crystal	space group	method	remark	ω_max(Γ) [cm^-1]
W3MoC4	Amm2	MACE-MPA-0 (machine-learned potential)	without LO-TO splitting	637
BAl2N3	P3m1	r2SCAN	without LO-TO splitting	1095